DFT results

Au2 Cu5 Pd4 (C2/m), (100) facet, 19.2 Å film
functional: DFT-r2SCAN
mean nearest-neighbour (NN) spacing: 2.604 Å
distance between the top and bottom atomic planes of the slab: 18.22 Å
minimum distance between any two atoms: 2.442 Å

InAl5P6 (C222), neutral In interstitial, 24-atom cell, from the pure elements
functional: DFT-HSE06
remark: doubtful: it includes the strain energy of another functional's geometry
E_form: 4.8 eV

MoReSe4 (Cm), sheet, 2 layers
functional: r2SCAN+D3(BJ)
remark: doubtful: the average over energy may be far from the value at the Fermi level itself, and can even change the other way
density of states within about 0.2 eV of the Fermi energy: 0.473 states/eV per atom

Al1 Ni5, (010)-oriented film, about 11 Å thick ({110} on the underlying cubic axes), with Co for the outermost Ni
functional: DFT-PBEsol
net magnetic moment μ: 0.6 μ_B/atom

S1 Se1 Si1 (P21/c), isolated sheet, 2 layers
functional: HISS
theoretical E_gap: 4.4 eV

Sn2As2Se5 (P-3m1), S substituting for Se (next to 3 As), 1 in 20
functional: DFT-HSE06
theoretical electronic gap between occupied and empty levels: 0.360 eV

Mg2 O3 Zn1 (Cmmm), Cd-for-Mg substitution (Cd_Mg) (site 1 of 3), 1 in 16
functional: DFT-HSE06
theoretical width of the largest electronic gap close to EF: 3.826 eV
theoretical electronic gap between occupied and empty levels: 3.826 eV

Al1 Co2 Si2 (P-3m1), Li-for-Co substitution (Li_Co), 1 in 12
functional: DFT-r2SCAN
density of states within about 0.4 eV of the Fermi energy: 0.268 states/eV per atom